DFT-LDA predicts that a (10-10)-oriented Nb3Pt2Ti4 surface in P-3m1, No. 164 (7.7-Å-thick slab) (remark: doubtful: it includes the strain energy of another functional's geometry) has a surface formation energy of 2.73 J m⁻².

r2SCAN+SOC predicts that a (100)-oriented CsNa2S4Ta surface in I-42m, No. 121 (7.2-Å-thick slab) (remark: doubtful: it includes the strain energy of another functional's geometry) has a surface formation energy of 0.22 J m⁻².

r2SCAN meta-GGA gives a (11-20)-oriented MoN4Nb2Zr surface in P3m1, No. 156 (6.0-Å-thick slab) a surface formation energy of 2.23 J m⁻².

HSE12s predicts that a (110)-oriented IrNbTiV surface in F-43m, No. 216 (6.5-Å-thick slab) (remark: doubtful: it includes the strain energy of another functional's geometry) has a surface formation energy of 2.70 J m⁻².

HSE06 hybrid DFT gives a (10-10)-oriented Ni5Pt surface in P-3m1, No. 164 (8.9-Å-thick slab) (remark: doubtful: it includes the strain energy of another functional's geometry) a surface formation energy of 1.73 J m⁻².

r2SCAN+D3(BJ) gives a (001)-oriented SnTi2 surface in Cmcm, No. 63 (11.1-Å-thick slab) a surface formation energy of 2.05 J m⁻².

MACE-MPA-0+D3(BJ) (machine-learned potential) predicts that a (11-20)-oriented O3SiZn surface in R3m, No. 160 (11.0-Å-thick slab) has a surface formation energy of 0.12 J m⁻².

PET-OMat-S (machine-learned potential) gives a (001)-oriented CoIr surface in I41/amd, No. 141 (3.7-Å-thick slab) a surface formation energy of 2.80 J m⁻².

MACE-MPA-0 (machine-learned potential) predicts that the (100) surface of K2CdGeSe4 in I-42m (7.9 Å film) has a surface formation energy of 0.18 J m⁻².

BEEF-vdW gives a (101)-oriented La6O2Sn3 surface in I4/mmm, No. 139 (9.5-Å-thick slab) (remark: doubtful: it includes the strain energy of another functional's geometry) a surface formation energy of 0.75 J m⁻².

PET-OMat-S (machine-learned potential) gives a (100)-oriented MgSe2TeZn2 surface in Imm2, No. 44 (6.2-Å-thick slab) a surface formation energy of 0.29 J m⁻².

r2SCAN meta-GGA predicts that the (11-20) surface of Ti3NbC2N2 in R3m (4.6 Å film) has a surface formation energy of 3.35 J m⁻².

PET-OMAD-S (machine-learned potential) predicts that the (001) surface of NbIr in Pmma (9.6 Å film) has a surface formation energy of 2.44 J m⁻².

HSE12s gives a (100)-oriented AlCrCu surface in P4/nmm, No. 129 (8.8-Å-thick slab) (remark: doubtful: it includes the strain energy of another functional's geometry) a surface formation energy of 2.30 J m⁻².

HSE06 hybrid DFT predicts that a (100)-oriented Cd2Hg2MgS5 surface in I-4m2, No. 119 (6.2-Å-thick slab) has a surface formation energy of 0.39 J m⁻².

r2SCAN+SOC predicts that a (10-10)-oriented IrLaSn surface in P-62m, No. 189 (12.9-Å-thick slab) (remark: doubtful: it includes the strain energy of another functional's geometry) has a surface formation energy of 1.17 J m⁻².

optB88-vdW gives a (001)-oriented AlY2 surface in Pnma, No. 62 (18.7-Å-thick slab) (remark: doubtful: it includes the strain energy of another functional's geometry) a surface formation energy of 1.40 J m⁻².

DFT-LDA gives a (100)-oriented B2Fe2N3Y3 surface in I4/mmm, No. 139 (6.8-Å-thick slab) (remark: doubtful: it includes the strain energy of another functional's geometry) a surface formation energy of 2.73 J m⁻².

r2SCAN meta-GGA gives the (110) surface of W5Mo3 in P4/mmm (11.1 Å film) a surface formation energy of 3.37 J m⁻².

r2SCAN+rVV10 predicts that the (110) surface of LiYS2 in I41/amd (9.5 Å film) has a surface formation energy of 1.13 J m⁻².

r2SCAN+SOC predicts that a (100)-oriented AgAuBaGe2 surface in I-4m2, No. 119 (6.9-Å-thick slab) has a surface formation energy of 0.81 J m⁻².

When Pt (Fm-3m) is measured, the mean surface energy is 2.28 J/m² (solid at melting point). DFT (PBEsol) predicts that a (110)-oriented Pt surface in I4/mmm, No. 139 (7.1-Å-thick slab) has a surface formation energy of 1.79 J m⁻².

HSE12 gives a (110)-oriented Ga2In3Te5 surface in I4/mmm, No. 139 (9.1-Å-thick slab) (remark: doubtful: it includes the strain energy of another functional's geometry) a surface formation energy of 0.22 J m⁻².

PET-MAD-S 1.6+D3(BJ) (machine-learned potential) predicts that a (001)-oriented AuRbS2Se surface in C2/c, No. 15 (13.7-Å-thick slab) has a surface formation energy of 0.24 J m⁻².

HSE06 hybrid DFT gives the (100) surface of GaAl2AsSb2 in I-4m2 (8.5 Å film) a surface formation energy of 0.62 J m⁻².

rMS-RPBEl gives a (010)-oriented Mo4V surface in C2/m, No. 12 (4.4-Å-thick slab) (remark: doubtful: it includes the strain energy of another functional's geometry) a surface formation energy of 2.95 J m⁻².

DFT-LDA predicts that a (100)-oriented O4Pb3 surface in Pbam, No. 55 (6.8-Å-thick slab) (remark: doubtful: it includes the strain energy of another functional's geometry) has a surface formation energy of 0.37 J m⁻².

r2SCAN meta-GGA gives the (10-10) surface of ScTiIr in P-62m (3.8 Å film) a surface formation energy of 2.01 J m⁻².

PET-MAD-S 1.6 (machine-learned potential) predicts that a (10-10)-oriented HfInNTi surface in P-3m1, No. 164 (8.2-Å-thick slab) has a surface formation energy of 2.35 J m⁻².

MACE-MPA-0+D3(BJ) (machine-learned potential) gives the (11-20) surface of AuCuGa2O4 in P-6m2 (7.5 Å film) a surface formation energy of 1.26 J m⁻².

HSE06 hybrid DFT predicts that the (10-10) surface of YbAuIn in P-62m (6.7 Å film) (remark: doubtful: it includes the strain energy of another functional's geometry) has a surface formation energy of 0.90 J m⁻².

DFT-LDA gives the (11-20) surface of Y2PTe in P63/mmc (10.1 Å film) (remark: doubtful: it includes the strain energy of another functional's geometry) a surface formation energy of 1.30 J m⁻².